Simulation summary

1. gaseous BH(iPr)2, name: diisopropylborane: binary-encounter-Bethe (BEB) theory on Hartree-Fock orbitals with an ωB97M-V threshold (remark: not checked against measurements) electron energy at the peak of the ionization cross section 74 eV
2. gaseous MeNO2, name: nitromethane: binary-encounter-Bethe (BEB) theory on G0W0 levels//ωB97X-D3(BJ) (remark: not checked against measurements) electron energy at the peak of the ionization cross section 92 eV
3. gaseous Si(OMe)2(OtBu), name: (tert-butoxo)dimethoxosilicon: binary-encounter-Bethe (BEB) theory on G0W0 levels//ωB97X-D3(BJ) (remark: not checked against measurements) electron energy at the peak of the ionization cross section 78 eV
4. gaseous BiH2, name: bismuth dihydride: binary-encounter-Bethe (BEB) theory on G0W0 levels//ωB97X-D3(BJ) (remark: not checked against measurements) electron energy at the peak of the ionization cross section 49 eV
5. gaseous PbS2, name: lead disulfide: binary-encounter-Bethe (BEB) theory on G0W0 levels//ωB97X-D3(BJ) (remark: not checked against measurements; too low, as an outer core shell is left out) electron energy at the peak of the ionization cross section 54 eV
6. gaseous PMe2(NEt2), name: (diethylamino)dimethylphosphine: binary-encounter-Bethe (BEB) theory on G0W0 levels//ωB97X-D3(BJ) (remark: not checked against measurements) electron energy at the peak of the ionization cross section 70 eV
7. gaseous PbCl2, name: lead dichloride: binary-encounter-Bethe (BEB) theory on G0W0 levels//ωB97X-D3(BJ) (remark: not checked against measurements; too low, as an outer core shell is left out) electron energy at the peak of the ionization cross section 60 eV
8. gaseous Zn(NEtMe), name: (ethylmethylamido)zinc: binary-encounter-Bethe (BEB) theory on G0W0 levels//ωB97X-D3(BJ) (remark: not checked against measurements) electron energy at the peak of the ionization cross section 76 eV
9. gaseous GeH2(OMe2), name: (dimethyl ether)dihydridogermanium: binary-encounter-Bethe (BEB) theory on G0W0 levels//ωB97X-D3(BJ) (remark: not checked against measurements) electron energy at the peak of the ionization cross section 66 eV
10. gaseous GeH3Cl, name: chlorogermane: binary-encounter-Bethe (BEB) theory on G0W0 levels//ωB97X-D3(BJ) (remark: not checked against measurements) electron energy at the peak of the ionization cross section 63 eV
11. gaseous AlF2Br, name: bromodifluoroaluminium: binary-encounter-Bethe (BEB) theory on G0W0 levels//ωB97X-D3(BJ) (remark: not checked against measurements) electron energy at the peak of the ionization cross section 82 eV
12. gaseous AsH2(NMe2), name: (dimethylamino)arsine: binary-encounter-Bethe (BEB) theory on G0W0 levels//ωB97X-D3(BJ) (remark: not checked against measurements) electron energy at the peak of the ionization cross section 68 eV
13. gaseous Ge(OEt)2, name: diethoxogermanium: binary-encounter-Bethe (BEB) theory on G0W0 levels//ωB97X-D3(BJ) (remark: not checked against measurements) electron energy at the peak of the ionization cross section 76 eV
14. gaseous B(AsH3), name: (arsine)boron: binary-encounter-Bethe (BEB) theory on G0W0 levels//ωB97X-D3(BJ) (remark: not checked against measurements) electron energy at the peak of the ionization cross section 55 eV
15. gaseous InMe2(OPh), name: dimethyl(phenoxo)indium: binary-encounter-Bethe (BEB) theory on G0W0 levels//ωB97X-D3(BJ) (remark: not checked against measurements) electron energy at the peak of the ionization cross section 74 eV
16. gaseous GaBr2, name: gallium dibromide: binary-encounter-Bethe (BEB) theory on G0W0 levels//ωB97X-D3(BJ) (remark: not checked against measurements) electron energy at the peak of the ionization cross section 62 eV